tetragonal MoS$_6$W (P4mm); DFT (PBE); density: 2.975 g/cm³; mean distance to the nearest neighbour: 2.222 Å; lattice constant a: 6.355 Å; mean distance from the S site to its first shell of neighbours: 2.286 Å